Computed values

We ran DFT (r2SCAN) on interstitial Mn diffusion in Nb4N3 in I4/mmm and found that its Bader charge of Mn (in the lowest state) is -0.97 e, its magnetic moment of Mn (in the lowest state) is 0 μB, its relaxation volume (in the lowest state) is 12.2 Å³ and its shortest Mn-Nb distance (in the lowest state) is 2.21 Å.
When a Mn interstitial defect (Mn_i) in hafnium carbide in Fm-3m is calculated with DFT (r2SCAN), the Bader charge of Mn is 0.65 e, the magnetic moment of Mn is 2.34 μB, the relaxation volume is 18.7 Å³, the shortest Mn-C distance is 1.95 Å and the shortest Mn-Hf distance is 2.36 Å.
When Mn migration by the vacancy mechanism in VN in P-6m2 (on N's site, paired with a vacancy of N) is calculated with DFT (r2SCAN), the Bader charge of Mn (at the transition state) is -0.52 e, the magnetic moment of Mn (at the transition state) is 0.12 μB, the relaxation volume (at the transition state) is 11.8 Å³, the shortest Mn-N distance (at the transition state) is 2.00 Å and the shortest Mn-V distance (at the transition state) is 2.07 Å.